First-principles data

Ga(C₂H₅)₃ + NH₂ → Ga(CH₃CH)(C₂H₅)₂ + NH₃ (abstraction, gas phase)
functional: PW6B95-D3(BJ)//ωB97X-D3(BJ)
enthalpy change from reactants to products at 298 K: -57.5 kJ mol⁻¹

gas-phase dissociative ionization e⁻ + Sc(NMe2)2(OH) → Sc(NMe2)2⁺ + OH + 2 e⁻
functional: B2GP-PLYP-D3(BJ)//ωB97X-D3(BJ)
remark: not checked against measurements
thermodynamic threshold energy at 0 K: 10.89 eV

fluorinated MgO(111), with 13.1 F per nm², reaction Mg* + F* + HCl(g) → MgCl* + HF(g) at a top Mg atom (originally bonded to 3 O and 3 F), periodic surface cell, 1.22 nm² in area
functional: rev-vdW-DF2//r2SCAN+rVV10
remark: not checked against measurements
reaction energy of the ligand's uptake: 0.75 eV

Al7BN8 (space group Cm), interstitial K, an ordered alloy
functional: DFT (r2SCAN)
remark: the guest may have taken a host atom's site
K–N nearest-neighbour bond length for charge 0: 2.37 angstrom

cubic barium zirconate (BaZrO₃) (space group #221), (110) surface plane, cubic perovskite structure, 17.8 Å slab, relaxed in the 1×1 cell, a cut that shares one atomic plane's atoms between the two sides, with O outermost on both sides, for the O atom 2.35 Å below the outermost atom
functional: DFT (r2SCAN)
z − z_bulk (z along the outward surface normal): 0.16 angstrom
in-plane shift Δr∥ from the bulk lattice site: 0.20 angstrom
net Bader charge: -1.41 e
shortest O-Zr interatomic distance: 2.068 angstrom

In-Ga-Zn oxide (amorphous, 2:3:1 metal atomic ratio), Ga atom (bonded to 5 O; 3.66 Å from the defect) at interstitial H (charge -1; as H on metal; nearest metals In at 1.7 Å, In at 3.0 Å, Ga at 3.1 Å, Ga at 3.3 Å and Ga at 3.6 Å)
functional: DFT (r2SCAN)
remark: not checked against measurements; a learned potential made the glass; usually not the lowest form at this charge; without the cell's charged background, about 0.2 eV higher per unit of positive charge; with the core hole its sign may differ
Ga 1s binding energy shift without final-state effects, relative to the Ga average in the defect-free film: -0.15 eV
ΔEB(Ga 1s, initial state) with respect to the same site in the defect-free cell: -0.08 eV

In-Ga-Zn oxide (amorphous, 1:1:4 metal atomic ratio), Ga atom (bonded to 4 O; 3.16 Å from the defect) at an O vacancy holding one H (charge +1; as H on metal; the missing O was bonded to 1 In, 1 Ga and 2 Zn; nearest metals Ga at 1.8 Å, Zn at 2.0 Å, In at 2.5 Å, Zn at 2.6 Å and Ga at 3.2 Å)
functional: DFT (r2SCAN)
remark: such values missed their lab check; a learned potential made the glass
nuclear quadrupole coupling constant C_Q of ⁷¹Ga: -9.0 MHz
electric field gradient asymmetry parameter: 0.58

the aqueous cleavage of the Sc-O bond of Sc(OH)F(H2O)-OSc(OH)2(H2O) (a cluster model of Sc2O3) by HF with H3O⁺, 3 further explicit waters, etchant at 1 mol/L, its parts already together, an alternative to the lowest path found, a path on which the metal first binds the new group
functional: ωB97M-V/C-PCM//B3LYP-D4
remark: this method missed its lab check; the metal has fewer neighbors than in many solids, so may react far more easily than its film; the metal may hold too few waters; ωB97M-V's barriers on metals are below measured ones; forms with a further bridge, which can be much lower, were left out
Gibbs energy of activation at 25 °C taken as the largest increase from the reactants or any preceding minimum: 68.1 kJ mol⁻¹

Cl-covered RuAl(110) at a coverage of 12.0 Cl atoms/nm², starting from the clean surface, periodic surface cell, 1.00 nm² in area
functional: r2SCAN+rVV10
remark: a rebuilt layer, which a real surface needn't reach; r2SCAN+rVV10's magnetism here may be an artefact
mean q_Bader(Cl) for added Cl bonded to 1 Al and 1 Ru: -0.72 e
Cl–Ru bond length averaged over added Cl with 1 Al and 1 Ru neighbours: 2.526 angstrom
mean r_Cl–Al for added Cl bound to 1 Al and 1 Ru: 2.213 angstrom

antipolar orthorhombic (Pbca) HfO2 with La on 12.5% of the cation sites and compensating vacancies on 3.12% of the O sites, with the dopants clustered on neighbouring sites, Hf₂₈La₄O₆₂ cell at its equilibrium lattice parameters
functional: r2SCAN+rVV10
ECN of La: 6.6
mean bond length around La: 2.399 angstrom
ECN of Hf: 6.5
mean bond length around Hf: 2.127 angstrom
ECN of O: 3.2
mean bond length around O: 2.139 angstrom

TiAlN2 (space group I41/amd), C trapped at a vacancy of N, C next to 3 Al and 3 Ti
functional: PBEsol on rescaled r2SCAN geometries
remark: not checked against measurements
interstitial C–vacancy binding energy without zero-point correction (positive = attractive): 6.34 eV
trapping energy of interstitial carbon at the vacancy (positive if trapping is favourable, including r2SCAN zero-point energy): 6.36 eV

H-capped Ge(110) (H:Ge = 1:1 in the top layer) carrying 26.5 adsorbed O per nm², reaction H2O(g) → O(surface) + H2(g), periodic surface cell, 1.36 nm² in area
functional: HSE06//r2SCAN+rVV10
remark: r2SCAN+rVV10 missed its lab check on metals; a rebuilt layer, which a real surface needn't reach
mean energy of reaction for building up this coverage from zero: 0.15 eV

GaN (P63mc) at a doping level of 2.7×10²¹ cm⁻³ (6.25% substitution of Ga by Ca), periodic dopants in the neutral charge state, lattice vectors of the r2SCAN-relaxed undoped host, spin-orbit effects omitted
functional: LAK on r2SCAN geometries
remark: not checked against measurements; the valence band edge is ill-defined
doping-induced valence-band-edge shift ΔEv for the lowest split component (minority spin): -0.091 eV
minority-spin spectral weight of the lowest level of the split valence band edge: 64 %
change in energy with doping of the next-to-lowest level split from the top of the valence band, for minority spin: 0.349 eV
spectral weight of the second-lowest VBM-derived level (minority spin): 29 %

the reactant complex of the gas-phase oxygen transfer RuCl2(CO)2 + N2O → RuOCl2(CO)2 + N2, singlet
functional: ωB97X-D3(BJ)
N–O separation for the bond that undergoes scission in the reaction: 1.20 angstrom
Mayer bond order (MBO) of the N–O bond cleaved during the reaction: 1.42
Ru-O bond distance (bond that forms during the reaction): 2.28 angstrom
Mayer bond order of the new Ru–O bond made by the reaction: 0.20

tin interstitial in amorphous SiBCN with 8% hydrogen, q = 0, mean over supercells
functional: DFT (r2SCAN)
remark: the glass is a bond-switching model
q_Bader(Sn) at the migration saddle: 1.27 e
total magnetic moment at the transition state of migration: 0.0 μ_B
nearest-neighbour distance of Sn at the migration saddle point: 2.24 angstrom
strain energy of the amorphous host at the migration saddle point: 3.08 eV

HF₂⁻ cleavage of Si-C in SiF₃-CH₂Cl(aq), a cluster model of a low-κ film as made or after plasma, 3 additional explicit water molecules, 1 M etchant, associative mechanism
functional: DLPNO-CCSD(T)/CBS//B3LYP-D4 plus ωB97M-V/SMD solvation
remark: this method missed its lab check; no saddle was found, so a constrained structure stands in for it
Gibbs energy of activation Δ‡G for TS1 measured from the isolated reactants (formation of the Si-F bond, 25 °C): 30.3 kJ mol⁻¹

SiFCH3 adsorbed on Co/Si-terminated CoSi2(110)
functional: RPBE//rev-vdW-DF2
remark: the same calculation in rev-vdW-DF2 missed its lab check
formation energy with CH₄(g), SiH₄(g), HF(g) and H₂(g) as reference species: -0.99 eV

zinc-blende ZnSe (space group F-43m), Ir on Zn's site
functional: DD-RSH-CAM
E_ZPL (electron capture, initial charge +1): 2.30 eV
E_rel (e⁻ capture at q = +1): 0.33 eV
avg. phonon energy (e⁻ capture at q = +1): 26 meV
HR factor S, lower limit (e⁻ capture, charge state +1): 12.8
classical barrier for electron capture by multiphonon emission at a center of charge +1: 2.91 eV
photoluminescence peak energy for radiative recombination of a conduction-band electron with the defect in charge state +1: 1.97 eV

an interstitial O2 molecule in amorphous In-Ga-Zn oxide (In:Ga:Zn = 5:1:3)
functional: HISS
remark: a learned potential made the glass; not checked against measurements, and a related check on crystals missed
site-to-site standard deviation of the effective correlation energy U at void-adjacent sites: 0.40 eV

the aqueous cleavage of the Sn-O bond of Sn(OH)3-OSn(OH)3 (a cluster model of SnO2) by H3PO4, no further explicit waters, etchant at 1 mol/L, a path on which the metal first binds the new group
functional: ωB97M-V/C-PCM//B3LYP-D4
remark: this method missed its lab check; includes the metal's uptake of water; the metal may hold too few waters; forms with a further bridge, which can be much lower, were left out
Gibbs free energy of the third intermediate (bond intact, new non-water ligand on the metal) relative to the separated reactants at 25 °C: -20.1 kJ mol⁻¹
Gibbs free energy of the product complex relative to the separated reactants at 25 °C: 16.2 kJ mol⁻¹

bare (10-10) face of AlN, C atom (in C4H10Ga; bonded to 3 H and C; one of 2 alike) of reacted GaEt3 (split into C4H10Ga (on Al and N) and C2H5 (on Al)), at a coverage of 1.08/nm²
functional: HSE06 ΔSCF on r2SCAN+rVV10 geometries
remark: not checked against measurements; other products may be lower
C 1s core-level shift with respect to C bound to 3 H and one C in gas-phase triethylgallium: 0.05 eV

Ta(CH3C(CH2)(CH3)N) adsorbed on Si-terminated TaSi2(10-12) precovered with 15.7 Si per nm², slab area 1.53 × 10⁻¹⁴ cm² per cell
functional: rev-vdW-DF2
remark: the surface itself rearranges; the layer has a lower arrangement that the search missed; the layer is metastable
minimum adsorbate–surface Ta–Si distance: 2.59 angstrom
minimum Ta(ads)-Ta(surf) bond distance: 3.32 angstrom
minimum adsorbate–surface C–Si distance: 1.91 angstrom
maximum C-C bond length within the adsorbate: 1.55 angstrom
intramolecular Ta–N bond length of the adsorbed species: 1.82 angstrom
intramolecular C–N bond length of the adsorbed species: 1.43 angstrom

wurtzite Al0.67Sc0.33N with Hf on 4.17% of the cation sites and C on 4.17% of the anion sites, stress-free, one quasi-random Al30Sc16Hf2C2N46 cell, uniform polarization reversal through the layered hexagonal structure
functional: DFT (r2SCAN)
remark: the same calculation in r2SCAN+rVV10 missed its lab check; real films switch at far lower fields
Ec,int from the path's maximum slope, forward direction: 12.2 MV/cm
intrinsic coercive field from max. dE/dP along the path, backward switching: 11.6 MV/cm

diamond (carbon), Zr_C defect, charge +1, spin 1/2, about Cs symmetry, nucleus: C with 4 C at 1.51 to 1.55 Å, 2.19 Å from the atom with the most spin, mean of 2 alike
functional: r2SCAN on HSE06 geometries
remark: in a test radical the isotropic part was over 25% off the all-electron value
¹³C Fermi contact term a: 5.78 MHz
anisotropic ¹³C HFC A_aniso (A∥ = A_iso + 2A_aniso): 2.19 MHz

Sr-substituted polar orthorhombic HfO₂ with Sr on 3.12% of cation sites, having compensating vacancies on 1.56% and uncompensated vacancies on 3.12% of its O sites, zero stress, single Hf₃₁SrO₆₁ SQS, homogeneous polarization switching via the tetragonal phase
functional: DFT (LDA)
remark: not checked against measurements
transition-state energy for polarization switching, relative to the initial polar state: 67.4 meV per formula unit
relative energy of the reversed state (initial state = 0, dopants not redistributed): 40.3 meV per formula unit
spontaneous polarization Ps (half the switched charge along c): 51.3 μC cm⁻²

HCl/GeO₂(110) (rutile, 1.9 molecules nm⁻² adsorbed on the clean surface), periodic surface cell, 1.07 nm² in area
functional: r2SCAN+rVV10
remark: from a provisional projection; sensitive to the slab's thickness
mean ICOHP per Cl–Ge bond, added Cl with 1 Ge neighbours: -5.70 eV
mean chlorine–germanium bond order (ICOBI) for added chlorine bound to 1 Ge: 0.70

the reactant complex of the gas-phase protolysis Nb(CH3)3Cl2 + CH3OH → Nb(CH3O)(CH3)3Cl + HCl, singlet
functional: r2SCAN-D4//ωB97X-D3(BJ)
remark: not checked against measurements
enthalpy minus the summed enthalpies of the isolated reactants, all at 298 K: -21.7 kJ mol⁻¹

amorphous Ga-Zn-O with Ga:Zn = 5:1, O atom (bonded to 3 Ga; 2.99 Å from the defect) (the higher in shift of 2 such) at interstitial H (charge -1; as H on metal; nearest metals Ga at 1.6 Å, Zn at 1.9 Å, Ga at 3.0 Å, Ga at 3.2 Å and Ga at 3.2 Å)
functional: DFT (r2SCAN)
remark: not checked against measurements; a learned potential made the glass; usually not the lowest form at this charge; without the cell's charged background, about 0.2 eV higher per unit of positive charge; with the core hole its sign may differ
O 1s binding energy shift without final-state effects, relative to the O average in the defect-free film: 0.27 eV
ΔEB(O 1s, initial state) with respect to the same site in the defect-free cell: 0.06 eV

cubic nickel monoaluminide (NiAl) (space group #221), randomly distributed Nb_Al substitutional defects, 6.1 per 100 lattice sites, i.e. 12% of the Al sublattice, ferromagnetic initialization
functional: DFT (PBEsol)
root-mean-square displacement of atoms from their ideal lattice positions: 0.07 angstrom
largest principal strain against the perfect crystal at equal volume, in any cell, uncertain by up to 2 points: 1.3 %

antipolar orthorhombic (Pbca) HfO₂ co-doped with 6.25 cat.% Al and 6.25 cat.% Ta, lattice-matched to the polar phase's (001) plane under 0% biaxial strain, own minimum-energy orientation, cation disorder from a single Hf₂₈Al₂Ta₂O₆₄ SQS
functional: DFT (LDA)
remark: not checked against measurements
shortest pseudocubic lattice parameter: 4.941 angstrom
intermediate axis length of the pseudocubic unit cell: 4.958 angstrom
pseudocubic long-axis length: 5.178 angstrom

amorphous LaAlO3, one Ne atom, at one cell's lowest site, centred 2.5 Å from the nearest atom of the undisturbed glass, closest contact Ne to O 2.64 Å
functional: rev-vdW-DF2 on r2SCAN+rVV10 geometries
remark: not checked against measurements; a learned potential made the glass; a structure isn't fully relaxed; a lower site may be missing
ΔE_sol (free gas → dissolved state, negative if exothermic): 0.47 eV

Ge segregant at the Ti-terminated Rh(111)/TiN(111) coincidence interface, A = 1.00 nm² per solute, coincidence lattice of 16:13 surface meshes, azimuthal rotation 13.9°, TiN strained by -0.4% and -0.4%
functional: DFT (PBEsol)
remark: not checked against measurements; an idealized interface, with no sites tried inside the TiN
ΔE_seg for the most stable segregation site, bulk Rh substitutional reference (negative = attractive): -0.11 eV